{"formula": "calcite-type manganese carbonate", "case": "no spin", "xc": "PBE", "cell length a [Å]": 4.572, "lattice constant c [Å]": 14.21, "crystal density [g cm⁻³]": 4.453, "⟨dNN⟩ [Å]": 1.449, "experiment": "MnCO3 (rhodochrosite, R-3c): a = 4.777, c = 15.66 Å (synthetic), density = 3.6 g/cm³ (mean specific gravity of gem material)"}
{"formula": "Zr2TiHfO8", "sg": "I-42m, #121", "case": "-0.75% uniaxial strain along [001]", "xc": "r2SCAN", "cell length a [Å]": 5.038, "lattice constant c [Å]": 10.33, "crystal density [g cm⁻³]": 6.801, "⟨dNN⟩ [Å]": 1.983, "d_min(Ti–first shell) [Å]": 1.857, "distance from titanium to the furthest atom in its first coordination sphere [Å]": 1.857}